Calculated properties

Calculations on gaseous ZnClI (name: chloroiodozinc) with binary-encounter-Bethe (BEB) theory on G0W0 levels//ωB97X-D3(BJ) (remark: this method missed its lab check) yield a peak total electron-impact ionisation cross-section of 11.4 Å².
With binary-encounter-Bethe (BEB) theory on G0W0 levels//ωB97X-D3(BJ), we obtain for gaseous Ti(C5Me5)H3 (name: trihydrido(pentamethylcyclopentadienyl)titanium) (remark: not checked against measurements) a peak total electron-impact ionisation cross-section of 31.8 Å² and an electron kinetic energy at the ionisation cross-section peak (E_peak) of 72 eV.
With binary-encounter-Bethe (BEB) theory on G0W0 levels//ωB97X-D3(BJ), we obtain for gaseous InMe2(StBu) (name: (tert-butanethiolato)dimethylindium) (remark: this method missed its lab check) a peak total electron-impact ionisation cross-section of 27.4 Å².
With binary-encounter-Bethe (BEB) theory on Hartree-Fock orbitals with an ωB97M-V threshold, we obtain for gaseous SiFCl2Br (name: bromodichlorofluorosilane) (remark: this method missed its lab check) a peak total electron-impact ionisation cross-section of 12.3 Å².